DFT results

As at the Ga site near the In0.5Ga0.5As(110) interface with Al2O3 on top, 5.0 Å toward the In0.5Ga0.5As interior from interface 2, at the lower (110) face of In0.5Ga0.5As against Al2O3, 4 As neighbour shell by r2SCAN (remark: one site in one model; the same calculation in HSE06 missed its lab check) → Et − Ev (+1/0), In0.5Ga0.5As 0.18 eV